DFT results

monoclinic HfO2 (space group P21/c), F on O's site next to Si on Hf's site, in its lowest form at each charge
functional: DD-r2SCAN
remark: not checked against measurements
lowest of the three principal elastic dipole components, charge -1, Fermi level pinned to the VBM (positive = lattice dilation): 5.6 eV
intermediate principal double-force moment of the defect (elastic dipole, positive = expansive), charge -1, Fermi level at the top of the valence band: 11.4 eV
highest elastic dipole principal value for the defect with charge -1, Fermi level at the top of the valence band (expansion positive): 16.1 eV

4H-CSi (space group P6_3mc), O_i–Cl_C complex, ground-state structure at each charge state q
functional: DD-r2SCAN
remark: not checked against measurements
lowest of the three principal elastic dipole components, charge +1, Fermi level pinned to the VBM (positive = lattice dilation): 18.8 eV
intermediate principal double-force moment of the defect (elastic dipole, positive = expansive), charge +1, Fermi level at the top of the valence band: 26.6 eV
highest elastic dipole principal value for the defect with charge +1, Fermi level at the top of the valence band (expansion positive): 35.8 eV